DFT results

At the DFT-r2SCAN level, an interstitial Sc atom ($\mathrm{Sc_{i}}$) in elemental silicon (lowest formation energy configuration for each q) shows a lowest principal value of the force dipole tensor at defect charge q = +2, Fermi level at the top of the valence band (positive when it dilates the crystal) of 9.6 eV, an intermediate principal value of the force dipole tensor (elastic dipole, positive for dilation of the crystal) in the +2 charge state, E$_F$ at the valence band top of 9.9 eV and a P$_{max}$(q = +2, E$_F$ = E$_{VBM}$), largest eigenvalue of the elastic dipole tensor (positive = expansion) of 9.9 eV.